DFT results

HISS predicts that the (110) surface of Sc3Ni2Ga (P4/mmm) (11.2 Å film) has a calculated energy gap of 0.0 eV.
PBEsol+DMFT gives a sheet of NbBSe (R-3m, rhombohedral) (1 monolayer) a maximum dynamically screened moment of a d shell in the paramagnetic state of 0.069 Bohr magnetons, a max. instantaneous d moment of 1.681 Bohr magnetons and a m*/m_band of 1.059.
OFR2 gives a neutral Pt vacancy (V_Pt) in platinum silver fluoride PtAgF6 (P-31c, trigonal) (48-atom supercell, elemental reference states) (remark: doubtful: it includes the strain energy of another functional's geometry) a formation energy of 6.5 eV.
DFT (r2SCAN) predicts that the (10-10) surface plane of Ta2RuFe3 intermetallic (P63/mmc, hexagonal) (thickness t = 4.1 Å) has an average distance from each atom to its closest neighbor of 2.507 angstrom, a z_max − z_min of the slab's atomic positions of 2.984 angstrom and a shortest interatomic distance of 2.334 angstrom.
hybrid DFT (HSE06) predicts that AuCu2InSn4 intermetallic (P-3m1, trigonal) has a near-Fermi-level density of states (DOS, window half-width ≈ 0.4 eV) of 0.361 states/eV per atom.
DFT (r2SCAN) gives Ge3C2 (Imm2, orthorhombic) a unit-cell edge length a of 3.357 angstrom, a lattice constant b of 17.05 angstrom, a unit cell dimension c of 4.779 angstrom, a density of 5.875 g/cc, an average distance from each atom to its closest neighbor of 2.031 angstrom and a shortest interatomic distance of 1.986 angstrom.
DFT (PBEsol) gives the (11-20) surface plane of AuCuSn2 intermetallic (R-3, rhombohedral) (thickness t = 3.7 Å) a near-Fermi-level density of states (DOS, window half-width ≈ 0.2 eV) of 0.596 states/eV per atom.
DFT (PBEsol) predicts that double perovskite IrSm2MgO6 (remark: doubtful) has an average volume per atom of 12 Å^3/atom.